DFT results

α-cristobalite SiO2(101) with 4.9 single silanols per nm², reaction O-H* + AlH3(NEtMe2) → O-AlH2(NEtMe2)* + H2 (first ligand exchange), 1.63 nm² cell by r²SCAN+rVV10 (remark: not checked against measurements) => reactant adsorption energy (negative if bound) -0.89 eV, reaction energy from separated reactants to separated products -2.20 eV, ΔE_rxn from separated reactants to products still adsorbed on the surface -2.29 eV, ΔE_des (gaseous product) 0.08 eV
otherwise hydrogen-terminated Si(111) surface, reaction AsH2C(CH3)3(g) → AsHC(CH3)3* + H* (dissociative adsorption) at two neighbouring top atoms (bare Si and bare Si), 1.15 nm² cell by r²SCAN+rVV10 (remark: not checked against measurements) => adsorption energy before reaction (negative if bound) -1.18 eV, reaction energy from separated reactants to product -2.72 eV
Ge(001)-(2×1)-Cl surface, reaction GeCl2(g) + Cl* → GeCl3* (insertion in a surface bond) at a surface Ge atom, 2.56 nm² cell by RPBE//r²SCAN+rVV10 (remark: not checked against measurements) => adsorption energy before reaction (negative if bound) 0.16 eV, reaction energy from separated reactants to product 0.51 eV
amorphous Si3N4 with 4.3 NH2 and 4.3 NH per nm², etch step (*N)SiF3 + HCl(g) → *NH + SiClF3(g) (HCl breaking the last Si-N back bond; once the site has reacted with 2 HF), at the Si that starts bonded to F at 1.57, F at 1.58, F at 1.59 and N at 1.68 Å, whose 1.68 Å bond breaks, 1.16 nm² cell by HSE06-D3(BJ)//r²SCAN+rVV10 (remark: not checked against measurements; a proton is already shared or passed in the adsorbed state; one patch of a glass that a learned potential made; one site of one small amorphous model; the reference surface relaxed to a lower form; the surface is metastable, as it has a lower form) => reactant adsorption energy (negative if bound) -1.11 eV
unpassivated clean GaN(101̄0) surface, reaction GeH4(g) → GeH3* + H* (dissociative adsorption; GeH3 goes to the N atom and H to the Ga atom) at two top atoms that face each other across a trough (bare Ga and bare N), 1.32 nm² cell by HSE06-D3(BJ)//r²SCAN+rVV10 (remark: not checked against measurements) => adsorption energy before reaction (negative if bound) -0.57 eV, reaction energy from separated reactants to product -1.51 eV, energy of the product at the best site found, relative to the separated reactants -1.97 eV
hydroxylated α-Al₂O₃(0001) with 15.3 bridging OH/nm², reaction Cr(CO)6 → Cr(CO)5* + CO (neutral ligand's displacement), 1.37 nm² cell by HSE06-D3(BJ)//r²SCAN+rVV10 (remark: not checked against measurements) => adsorption energy before reaction (negative if bound) -0.54 eV, reaction energy from separated reactants to separated products 0.44 eV, reaction energy to the adsorbed product state, referenced to the separated reactants, before desorption 0.19 eV, energy required to desorb the gaseous product 0.25 eV